dimer-reconstructed Si(100)-(2×1) surface with each dimer atom capped by one Br, etch step (*Si)2(*SiBr)SiBr + Br2(g) → (*Si)(*SiBr)SiBr2 + *SiBr (Br2 breaking the Si-Si back bond), 1.18 nm² cell
functional: r2SCAN+rVV10
remark: not checked against measurements
ΔE$_{ads}$ before reaction (negative if bound): -0.24 eV
reaction energy referenced to the separated reactants: -0.07 eV

α-cristobalite SiO2(101) with 4.9 single silanols per nm², etch step (*O)2SiF2 + MeOH(g) → (*O)SiF2(OCH3) + *OH (MeOH breaking the Si-O back bond; once the site has reacted with 1 HF), 1.63 nm² cell
functional: RPBE//r2SCAN+rVV10
remark: not checked against measurements
ΔE$_{ads}$ prior to reaction (< 0 when bound): -0.39 eV
ΔE$_{rxn}$ from isolated reactants to product: 0.59 eV
product energy relative to the separated reactants at the best site found: 0.15 eV